DFT results

[GGA-PBEsol] B1 NY, (110) facet, 5.1 Å film: work function = 2.85 eV